[PBE0-D3(BJ)/SMD//B3LYP-D4 with no outer waters] aqueous conversion of [AsO(C6H4O2)]⁻ (trigonal pyramidal, singlet, ligand bound by 2 phenolic O) to [AsO(C6H5O2)(OH)]⁻ (trigonal pyramidal, singlet, ligand bound by 1 phenolic O, protonated at phenolic O), balanced by liquid water; ligand, in any protonation state: catecholate (remark: not checked against measurements): standard free energy change ΔG° at 25 °C = 12.7 kJ/mol
[harmonic transition-state theory on optB88-vdW//rev-vdW-DF2] the reaction SiHCl3* → SiCl3* + H* on Si-terminated PtSi(011) (axes b < a < c) precovered with 15.8 Si per nm², 1.58 nm² cell (remark: the same calculation in rev-vdW-DF2 missed its lab check on clean surfaces' barriers; the saddle has no imaginary mode on a rigid slab; the search may have missed a lower arrangement of the layer; may be too fast, as any rise to the separated fragments isn't counted): lg(k_fwd/s⁻¹) at 200 °C = 4.5, lg(k_fwd/s⁻¹) at 300 °C = 5.7, lg(k_fwd/s⁻¹) at 400 °C = 6.6, log10 of the reactive uptake coefficient per gas-surface collision at T = 300 °C = -5.9
[r2SCAN on HSE06 geometries] monoclinic ZrO2 in P21/c, F on O's site next to Y on Zr's site, charge -1, spin 1/2, on the O site with 3 Zr at a mean 2.09 Å, about C1 symmetry, nucleus: Zr with 7 O at 2.08 to 2.26 Å, 3.24 Å from the atom with the most spin (remark: hardly checked against measurements for such a metal; much of the isotropic part may be the PAW potential's error; the isotropic part is numerically unsure by about 3 MHz; the orbital term is left out, and may be large; the isotropic part lacks core polarization; in a test radical the isotropic part was over 25% off the all-electron value): isotropic component of the ⁹¹Zr hyperfine tensor = 27.2 MHz
[r2SCAN] amorphous InGaZnO4, O atom (bonded to 1 In and 2 Ga; 3.38 Å from the defect) at an O vacancy (charge +2; the missing O was bonded to 2 Ga and 1 Zn; nearest metals Zn at 2.1 Å, Ga at 2.4 Å, Zn at 2.9 Å, Ga at 2.9 Å and In at 3.1 Å) (remark: such values missed their lab check; a learned potential made the glass): ¹⁷O quadrupolar coupling constant C_Q = 5.51 MHz, ηQ = 0.42
[r2SCAN] elemental rhodium in Fm-3m, (111) cleavage with La replacing Rh atoms at the fracture plane, La areal density 4.0 nm⁻², i.e. 1 per 4 in-plane primitive cells, uncharged cell, interlayer spacing 2.19 Å at the cut (remark: r2SCAN probably overstates the clean faces' magnetism): normal traction Tn at rigid opening δ = 0.25 Å = 19.6 GPa, normal traction Tn at rigid opening δ = 0.45 Å = 23.8 GPa, normal traction Tn at rigid opening δ = 0.52 Å = 24.0 GPa, normal traction Tn at rigid opening δ = 0.65 Å = 23.4 GPa, normal traction Tn at rigid opening δ = 0.9 Å = 20.2 GPa, normal traction Tn at rigid opening δ = 1.4 Å = 12.5 GPa
[PBEsol] Ge diffusion along the [1-210] symmetric tilt boundary with a (10-12) boundary plane in hcp Ru (remark: the same calculation in r2SCAN missed its lab check): Q = E_f + Em along [1-210] (E_f = 0 if no defect must form) = 3.61 eV, Q = E_f + Em along [10-1-1] (E_f = 0 if no defect must form) = 4.12 eV
[HSE06 on r2SCAN geometries] amorphous In-Ga-Zn oxide (In:Ga:Zn = 4:1:1), In atom (neighbours O at 2.06, 2.18, 2.20, 2.20 and 2.55 Å; H at 1.87 Å; nearest metal In at 3.14 Å; 1.87 Å from the defect) at an O vacancy holding two H (charge 0; as two H on metals; the missing O was bonded to 4 In; nearest metals In at 2.1 Å, In at 2.2 Å, In at 2.3 Å, In at 2.4 Å and Ga at 3.2 Å) (remark: such values missed their lab check, which had only other elements; a learned potential made the glass): indium-115 quadrupolar coupling C_Q = 248 MHz, ηQ = 0.44
[transition-state theory on r2SCAN+rVV10] α-cristobalite SiO2(101) with a single-silanol density of 4.9 nm⁻², reaction O-SiH3* + AcOH → O-SiH2(OAc)* + H2 (co-reactant's ligand exchange; following O-H* + SiH3(NiPr2) → O-SiH3* + HNiPr2; the grafted Si is bonded to one O of the surface), cell area 1.63 nm² (remark: this method missed its lab check on barriers): log10 k for the surface reaction of the adsorbed reactant (k in s⁻¹, 300 °C) = 2.9, log10 k for the surface reaction of the adsorbed reactant (k in s⁻¹, 400 °C) = 4.1
[B3LYP-D4/C-PCM] third intermediate in the aqueous cleavage of the Si-Si bond of SiF3-SiH(SiH3)2 (a cluster model of silicon) by OH⁻, 3 further explicit waters, etchant at 1 mol/L, associative path; at this point: with the bond broken and a new group on the center: distance between the central Si and the leaving Si = 4.727 Å, Si–O distance to the incoming group = 1.556 Å, angle θ between the newly formed bond and the bond to the leaving group (LG) = 64 degrees
[PBEsol on HSE06 geometries] h-boron nitride in P63/mmc, B_N-B_N complex, at the measured lattice, charge -1, spin 1/2, about Cs symmetry, nucleus: B with 1 N at 1.38 Å and 2 B at 1.56 Å, 1.56 Å from the atom with the most spin: isotropic component of the boron-11 hyperfine interaction = -8.59 MHz, ¹¹B anisotropic hyperfine constant b (A∥ = a + 2b) = 4.08 MHz, ¹¹B quadrupolar coupling constant CQ = -3.22 MHz, net unpaired spin inside the atomic Voronoi polyhedron = 0.028 electrons
[r2SCAN] beryllium-doped HfO2 in the polar Pca2_1 phase, Be on 3.12% of cation sites with compensating V_O on 1.56% of O sites, +2% biaxially strained (001) film, disorder represented by a single Hf31BeO63 SQS, concerted polarization flip via Pbcm as the oxygens pass between cations from one side of their plane to the other (remark: not checked against measurements): switching barrier Eb = 194.9 meV per formula unit, ΔE between final and initial polarization states, E_final − E_initial, with dopants kept on their original sites = 21.1 meV per formula unit, spontaneous polarization Ps (half the switched charge along c) = 75.6 μC cm⁻²
[r2SCAN] excess nitrogen atom in a-Ta75Si25, single cell, most stable site, Ta neighbors at 2.12, 2.13, 2.16, 2.17, 2.25, 2.38 Å (remark: a most stable site has a host atom moved to another place, and a lower one may have been missed; a learned potential made the glass): atoms-in-molecules (AIM) net charge on the N atom = -1.74 e, approximate partial atomic volume of nitrogen = 2.2 Å3, largest displacement of any host atom (here Si) = 1.74 Å
[ωB97M-V/SMD//B3LYP-D4] reaction in water in which H2O2 oxidizes the Si–H bond of Si(SiH3)3–H (a molecular model of silicon), multistep oxidation in 1 M etchant with 4 extra explicit solvent waters (remark: this method missed its lab check): relative Gibbs energy of the pre-reactive complex (25 °C, separated reactants as zero) = 29.5 kJ/mol, relative Gibbs energy of TS1 (Si-O bond forming and H transfer, 25 °C, separated reactants taken as zero) = 111.8 kJ/mol, ΔG(INT) vs. separated reactants (adduct, 25 °C) = 106.3 kJ/mol, G_rel of TS2 (H–O formation, Si–H and O–O scission, 25 °C, zero at isolated reactants) = 145.9 kJ/mol, Gibbs free energy of the product complex relative to the separated reactants at 25 °C = -376.8 kJ/mol
[HSE06 ΔSCF on r2SCAN+rVV10 geometries] bare wurtzite ZnO(10-10) surface, C atom (in C3H9Si; bonded to 3 H and Si; C-Si 1.88 Å) of reacted SiMe3Cl (split into C3H9Si (on O) and Cl (on Zn)), adsorbate coverage of 0.75 per nm² (remark: its lab check passed, but had no case like this; other products may be lower): binding energy Eb of the carbon 1s level with respect to the vacuum level of the surface without adsorbates (calibrated to one measured line) = 289.49 eV
[HSE06 on r2SCAN geometries] amorphous In-Ga-O with In:Ga = 1:2, Ga atom (bonded to 5 O; to 4 O without the defect; 2.19 Å from the defect) at an O vacancy (charge +2; the missing O was bonded to 3 Ga; nearest metals Ga at 2.2 Å, Ga at 2.6 Å, Ga at 2.6 Å, Ga at 3.1 Å and Ga at 3.2 Å) (remark: such values missed their lab check; a learned potential made the glass; includes a lasting rearrangement of the glass; the sign means little, as η is near 1): ⁷¹Ga NMR quadrupolar coupling parameter C_Q = -20.9 MHz
[r2SCAN+rVV10] GaN(10-10), with one NH2 on each top Ga and one H on each top N, band of the symmetric N-H stretch of weakly hydrogen-bonded NH2 bonded to Ga (4 modes per cell) at the reacting site before the step N-H* + HfCl4 → N-HfCl3* + HCl, 1.0 nm² cell: lowest harmonic frequency in the band = 3392 cm^-1, harmonic wavenumber of the highest mode in the band = 3405 cm^-1
[HSE06] ordered GeSe0.25S0.75 in P-1, Pd_Ge, chemically ordered alloy, 2i position bonded to 2 sulfur and 1 selenium atoms at 2.48 Å on average, referenced to the pure elemental phases (remark: a hybrid suits this metal reservoir poorly; not checked against measurements): midgap formation energy = 0.11 eV, q minimizing the formation energy E_f(q) at EF = Eg/2 above the VBM = -1 e, energy of formation for net charge 0 with the electron chemical potential at the VBM = 0.25 eV, energy of formation for net charge -1 with the electron chemical potential at the VBM = 0.93 eV, energy of formation for net charge -2 with the electron chemical potential at the VBM = 1.88 eV
[HISS] V_In close to the interface of HfO2 and In-terminated InAs(001), 6.7 Å into the InAs from interface 2, the lower cation-terminated (001) face of InAs against HfO2, at a site bonded to 4 As (remark: one site in one model; a metastable level in HSE06; a broken-symmetry spin state; the same calculation in HSE06 missed its lab check): ε(-1/-2) − E_VBM, InAs = 0.41 eV
[r2SCAN] a-InGaZnO (In:Ga:Zn = 2:1:2), O atom (bonded to 4 Zn; 3.68 Å from the defect) at an O vacancy holding two H (charge +2; as one H on metal and a hydroxyl; the missing O was bonded to 3 In and 1 Zn; nearest metals Zn at 1.9 Å, In at 2.1 Å, In at 2.2 Å, Ga at 3.7 Å and In at 3.8 Å) (remark: not checked against measurements; a learned potential made the glass; without the cell's charged background, about 0.2 eV higher per unit of positive charge; with the core hole its sign may differ): ΔEB(O 1s, initial state) with respect to the pristine-film O average = 0.24 eV, O 1s BE shift (initial state only, same atom, defective minus pristine) = -0.04 eV
[one-shot HSE06 on r2SCAN+rVV10 orbitals and geometries] a free-standing (111) film of 10 cation layers cut from polar orthorhombic (Pca21) HfO2, polar axis c, bare (remark: this method missed its lab check; the k-mesh can miss a band edge): IP (bulk VBM, P⁺ surface) = 5.83 eV, E_vac − E_VBM(bulk) at the negative polar surface = 10.49 eV
[HSE06] cubic yttrium sesquioxide in Ia-3, Hf_Y, at the Y site with 6 O neighbors (average distance 2.28 Å), spin moment 1 μB in the 0 charge state and 0 μB in the -1 charge state, with the -1 charge state in a metastable structure (remark: a lower electronic state was found; the host also self-traps holes; such energies were too low in their lab check): Eem for hole capture at q = -1 (vertical, if radiative) = 4.68 eV
[r2SCAN+rVV10] unsupported 6-cation-layer (001) slab cleaved from ferroelectric o-ZrO2 (Pca21), polar axis [001], (1×2) surface cell of 53 Å² with 2 × (OH⁻ adsorbed on the P+ surface, H⁺ on the P− surface) and 2 Gd_Zr + 1 V_O, dopants at the slab center (remark: not checked against measurements; the doped film is only metastable; includes a rearrangement of a face): solution energy E_sol referenced to C-type Gd2O3 and monoclinic ZrO2 = -0.081 eV per Gd
[HSE06-D3(BJ)//r2SCAN+rVV10] amorphous Si2N2O with 1.7 NH2, 3.4 OH and 3.4 NH per nm², reaction NH2* + N2H4 → NHNH2* + NH3 (surface group's replacement), cell area 1.18 nm² (remark: one patch of a glass that a learned potential made): calculated gap between the highest occupied and lowest unoccupied levels of the unreacted thin slab (surface states included) = 5.19 eV, vacuum-referenced highest occupied level of the unreacted slab = -6.25 eV, position of the initial slab's lowest empty electronic state relative to E_vac = -1.06 eV, calculated thin-slab band gap including surface states at the transition state = 4.96 eV
[transition-state theory on PBEsol with r2SCAN+rVV10's prefactor] isolated Mn adatom on Zn(0001) at an A step (square microfacet) (remark: the same calculation in r2SCAN+rVV10 missed its lab check on barriers; the adatom is metastable, as it's lower once it enters or rearranges the surface; the prefactor is assumed, and may be tenfold off): rate constant k(25 °C) per path for descent of the step by the exchange mechanism = 4.6e+09 s⁻¹, rate constant k(100 °C) per path for descent of the step by the exchange mechanism = 1.6e+10 s⁻¹, rate constant k(250 °C) per path for descent of the step by the exchange mechanism = 7.1e+10 s⁻¹
[TASK on r2SCAN+rVV10 geometries] 2H-WS2 (P63/mmc) with a substitutional Mn_W density of 7.7×10²⁰ cm⁻³ (4.17% of the W sublattice), bulk, supercell with neutral dopants, fixed undoped r2SCAN+rVV10 lattice, Wyckoff site symmetry mm2, spin-orbit coupling omitted (remark: not checked against measurements; another form is close in energy, and other methods may prefer it; the valence band edge is ill-defined): mean energy of the minority-spin Mn d level in the conduction band above the valence band edge = 1.91 eV, minimum energy of the minority-spin Mn d band within the conduction band, measured from the valence-band edge = 1.26 eV, E_top(Mn d, minority spin, in CB) − E_VBM = 2.29 eV, occupancy of the minority-spin Mn d level in the conduction band = 0.0 %, on-site Mn contribution to the minority-channel Mn d state in the conduction band = 44 %
[HSE06 on r2SCAN+rVV10 geometries] non-polar orthorhombic (Pbcn) HfO2 with Se on 1.56% of the anion sites, Hf32O63Se cell at its equilibrium lattice parameters (remark: not checked against measurements): HOMO offset relative to the polar orthorhombic Pca2_1 phase, with levels aligned at the anions = -0.34 eV, conduction-band-minimum shift from the polar Pca21 phase's value, anion-aligned = -0.01 eV
[transition-state theory on HSE06-D3(BJ)//r2SCAN+rVV10] Ge(110)-H surface, reaction Si2Cl6(g) + H* → SiCl3* + SiHCl3(g) (exchange with a surface group; the two bonds swap partners) at a surface Ge atom, 1.36 nm² supercell (remark: not checked against measurements): log10 r (r in s⁻¹ per free site), from the gas phase at 1 Torr and 300 °C = -16.5, log10 r (r in s⁻¹ per free site), from the gas phase at 1 Torr and 400 °C = -14.0, log10 r (r in s⁻¹ per free site), from the gas phase at 1 Torr and 500 °C = -12.1, log10 k (s⁻¹) for barrier crossing from the adsorbed state, 300 °C = -8.5, log10 k (s⁻¹) for barrier crossing from the adsorbed state, 400 °C = -5.4, log10 k (s⁻¹) for barrier crossing from the adsorbed state, 500 °C = -3.2
[HSE06 at r2SCAN's lattice] θ-Al2O3 in C2/m, Mg on Al's site next to Si on Al's site, charge 0, C1 symmetry: average distance between the defect Si atom and 4 neighboring O atoms = 1.641 Å
[DD-PBE0 on HSE06 geometries] rutile titanium(IV) oxide, Mg_Ti-Mg_Ti complex, charge -1, spin 1/2, about C1 symmetry, nucleus: Mg with 6 O at 1.98 to 2.25 Å, part of the defect, 2.96 Å from the atom with the most spin (remark: this charge is never the stable one; the isotropic part lacks core polarization): A_iso(²⁵Mg) = -0.70 MHz, axial component b of the ²⁵Mg hyperfine tensor (A∥ = A_iso + 2b) = -0.52 MHz
[r2SCAN] Si(100)-(2×1) with one OH and one H on each dimer, all OH on the same side of the dimer row, recoil ejection of H from the surface, 1.18 nm² slab at 0 K, H launched along the outward normal from 0.64 Å below the top atom, 1 bond to substrate Si (remark: this method missed its lab check on differences between elements' cohesive energies): unrelaxed binding energy of H (cost of removal as a neutral atom, all atoms fixed) = 3.49 eV
[LAK ΔSCF on r2SCAN geometries] stack of ZrO2 (monoclinic, (010) orientation) between TiN(001) electrodes with its oxygen content raised by 5.5 atoms/nm², N atom (bonded to 1 N at 1.34 Å and 3 Ti at 2.03 to 2.08 Å; 2.5 Å from the defect's centre; 0.4 Å into the electrode from the electrode's outer plane) at interstitial F (2.4 Å into the electrode from the electrode's outer plane) in a stack (remark: atoms' shifts narrowly missed their lab check; one small model of the interface; includes a wider rearrangement of the stack; atoms move off their sites): N 1s XPS peak position in binding energy (EF = 0, calibrated to one measured peak) = 397.60 eV, N 1s XPS peak shift on the binding-energy scale, measured from the mean position inside the defect-free electrode = 0.49 eV
[RPBE] Be at the Σ3 (111)[1-10] symmetric tilt grain boundary in fcc Cu, one solute atom per 0.66 nm² (remark: only its sign in r2SCAN was checked against measurements): Δ(2γ_int) per solute atom in the Rice-Wang model, solute at its most stable site on either fracture surface (negative = embrittling) = 0.01 eV